Computed values

When CoSi2 ALD (thermal, substrate: Si-terminated CoSi2(111), pulse 1: Co(acetylacetonate)3, pulse 2: Si3H8) (doses: 10 Pa for 2 s then 100 Pa for 10 s, with 5 s purges, acac: acetylacetonate) is calculated with a mean-field microkinetic model on rev-vdW-DF2 (worse than guessing on published processes) (remark: this model missed its lab check; growth from the precursor alone may be false; the model has no sink for the precursor's carbon, so any that stays limits growth; no growth of CoSi2, with solid C favoured; that may be false, as this functional puts deposition too far uphill), the net Co growth per cycle at 200 °C is 0.00 atoms/nm² and the net Si growth per cycle at 200 °C is 0.00 atoms/nm².

We ran a mean-field microkinetic model on r2SCAN+rVV10//rev-vdW-DF2 (worse than guessing on published processes) on thermal ALD of CoSi on Co/Si-terminated CoSi(100) using CoH(PF3)4, Si2Cl6 and H2 in sequence (doses: 10 Pa for 2 s then 100 Pa for 10 s then 100 Pa for 10 s, with 5 s purges) (remark: this model missed its lab check; growth from the precursor alone may be false; the slab's lower magnetic state isn't used; no growth of CoSi; that may be false, as this functional puts deposition too far uphill) and found that its net Co growth per cycle at 200 °C is 0.00 atoms/nm², its net Si growth per cycle at 200 °C is 0.00 atoms/nm², its net Co growth per cycle at 300 °C is 0.00 atoms/nm², its net Si growth per cycle at 300 °C is 0.00 atoms/nm², its net Co growth per cycle at 400 °C is 0.0088 atoms/nm² and its net Si growth per cycle at 400 °C is 0.0089 atoms/nm².